First-principles data

formula, space group, theory, remark, formation energy [eV per atom]
K3PS3, R3m, SevenNet-l3i5 (machine-learned potential), -, -0.94
KAlSe2, I-42d, PET-OMAD-S (machine-learned potential), -, -1.07
Pt5Rh, P4/mmm, DFT-HSE06, doubtful: it includes the strain energy of another functional's geometry, 0.00
Y3NbO7, Cmcm, r²SCAN+D3(BJ)-ATM, -, -3.66